short-circuited Ag(001)/BaTiO3(001)/Ag(001) capacitor with a tetragonal P4mm film, 17 cation planes thick, ending in BaO, fcc Ag strained to fit the film, abrupt single-domain model
functional: r2SCAN+rVV10
remark: not checked against measurements
lowest eigenvalue of the in-plane strain tensor of the electrode matched to the film (tension positive): -2.9 %
higher principal epitaxial strain of the electrode on the film (tensile positive): -2.9 %

Rh(111)/w-Al0.67Sc0.33N(0001)/Rh(111) capacitor in short circuit, 8 cation planes thick, ordered alloy with zigzag chains of the rarer cation, fcc Rh strained to fit the film, abrupt single-domain model
functional: r2SCAN+rVV10
remark: not checked against measurements
lowest eigenvalue of the in-plane strain tensor of the electrode matched to the film (tension positive): 0.9 %
higher principal epitaxial strain of the electrode on the film (tensile positive): 1.4 %

zero-bias MIM junction of FE Hf0.5Zr0.5O2(001) (Pca2_1) with Mo(110) on both sides, 8 cation planes thick, ordered alloy, bcc Mo strained to fit the film, abrupt single-domain model, polarization counted from cubic fluorite
functional: r2SCAN+rVV10
remark: not checked against measurements
lowest eigenvalue of the in-plane strain tensor of the electrode matched to the film (tension positive): 0.7 %
higher principal epitaxial strain of the electrode on the film (tensile positive): 2.6 %

wurtzite AlN(0001) film sandwiched between Ti-terminated TiN(111) electrodes under short-circuit conditions, 16 cation planes thick, rock-salt TiN strained to fit the film, abrupt single-domain model
functional: r2SCAN+rVV10
remark: not checked against measurements
lowest eigenvalue of the in-plane strain tensor of the electrode matched to the film (tension positive): 3.9 %
higher principal epitaxial strain of the electrode on the film (tensile positive): 3.9 %

ferroelectric orthorhombic (Pca2_1) Hf0.5Zr0.5O2(001) sandwiched between VN(110) electrodes under short-circuit conditions, 8 cation planes thick, ordered alloy, rock-salt VN strained to fit the film, single domain, polarization counted from cubic fluorite
functional: r2SCAN+rVV10
remark: not checked against measurements
lowest eigenvalue of the in-plane strain tensor of the electrode matched to the film (tension positive): 4.5 %
higher principal epitaxial strain of the electrode on the film (tensile positive): 6.4 %

Pca2_1 ZrO2(111) ferroelectric capacitor with Ir(111) electrodes under short-circuit boundary conditions, 6 cation planes thick, fcc Ir strained to fit the film, abrupt single-domain model, polarization counted from cubic fluorite
functional: r2SCAN+rVV10
remark: not checked against measurements
lowest eigenvalue of the in-plane strain tensor of the electrode matched to the film (tension positive): -0.4 %
higher principal epitaxial strain of the electrode on the film (tensile positive): 2.3 %

a shorted capacitor of tetragonal (P4mm) BaTiO3 (001) between Pt(001) electrodes, 17 cation planes thick, ending in BaO, fcc Pt strained to fit the film, abrupt single-domain model
functional: r2SCAN+rVV10
remark: not checked against measurements
lowest eigenvalue of the in-plane strain tensor of the electrode matched to the film (tension positive): 0.8 %
higher principal epitaxial strain of the electrode on the film (tensile positive): 0.8 %

a shorted capacitor of polar (Pca21) HfO2 (001) between N-ended NbN(111) electrodes, 8 cation planes thick, rock-salt NbN strained to fit the film, abrupt single-domain model, polarization counted from cubic fluorite
functional: r2SCAN+rVV10
remark: not checked against measurements
lowest eigenvalue of the in-plane strain tensor of the electrode matched to the film (tension positive): -3.4 %
higher principal epitaxial strain of the electrode on the film (tensile positive): -3.2 %